First-principles data

r²SCAN predicts that Ca3Ag2Ga (space group P4/mmm) has a formation energy per atom of -0.35 eV per atom.

MS-PBEl predicts that Ta₂Pt (space group I4/mcm, #140) has a N(E) within ~0.2 eV of EF of 0.654 states/eV per atom.